{"formula": "GaInO6Sc2", "sg": "R3, no. 146", "xc": "MACE-MPA-0 (machine-learned potential)", "volume [Å³/atom]": 11.8}
{"formula": "Ca2LaO6Sb", "sg": "P21/c, no. 14", "xc": "r2SCAN meta-GGA", "volume [Å³/atom]": 14.0}
{"formula": "CdMg2Se5Zn2", "sg": "I-4m2, no. 119", "case": "uniaxial strain ∥ [100]: +1.2%", "xc": "r2SCAN meta-GGA", "volume [Å³/atom]": 25.4}
{"formula": "PdSi2", "sg": "C2/m, no. 12", "xc": "DFT-LDA", "volume [Å³/atom]": 15.2}
{"formula": "CaF5Ga", "sg": "C2/m, no. 12", "xc": "SevenNet-0 (machine-learned potential)", "volume [Å³/atom]": 14.9}
{"formula": "In4SnSb2Se", "sg": "I-42m", "xc": "MACE-MPA-0 (machine-learned potential)", "volume [Å³/atom]": 34.7}
{"formula": "UNi5", "sg": "F-43m", "case": "+1% biaxial strain in the (001) plane", "xc": "r2SCAN meta-GGA", "volume [Å³/atom]": 12.6}
{"formula": "MgAgZn2Te4", "sg": "Ama2", "xc": "r2SCAN meta-GGA", "volume [Å³/atom]": 30.5}